DFT results

Within HSE06@PBE, InGaO3 (R-3) is found to have a computed lowest direct bandgap of 3.212 eV. In experiments on InGaO3 (β-Ga2O3 type, C2/m), the band gap is 3.3 eV (approximate). VTi₂NiSi₄ (Pm, monoclinic) was studied in PBE, where its average nearest-neighbor distance at the 14-coordinate V site equals 2.870 angstrom. Ca₂BiTaO₆ (I4/m, tetragonal) (pressurized to 8 GPa) was studied in HSE06@PBE, where its computed VBM–CBM gap equals 3.45 eV. Al₃As₂Sb (Imm2, orthorhombic) ((001)-plane biaxial strain: +2%) was studied in PBE+D3(BJ), where its strain energy equals 5.755 meV/atom and its mean biaxial stress (tension positive) equals 1.827 GPa.